Simulation summary

MgSc$_2$Te$_4$ (Fd$\bar{3}$m) / r²SCAN+rVV10 and r²SCAN / electron Fröhlich coupling constant 0.743 / electron polaron binding energy 23 meV / e⁻ polaron eff. mass 0.46 mₑ / Fröhlich electron-phonon coupling parameter for holes 0.827 / E$_b$ (hole polaron) 25 meV / effective mass of the hole polaron 0.66 mₑ